We ran r2SCAN+rVV10 on a free-standing (101) slab of polar orthorhombic (Pca21) HfO2 with 8 cation layers (polar axis along c, under +1.5% biaxial strain, clean surfaces) (remark: not checked against measurements; it may have no barrier to the lower form; only metastable) and found that its normalised mid-film polar displacement δ/δ_bulk along the bulk displacement direction is 52 %, its in-plane cation–anion polar displacement magnitude δ_∥ at the film center is 0.150 Å and its out-of-plane cation displacement relative to the anions at the slab centre (towards the positive face) is 0.059 Å.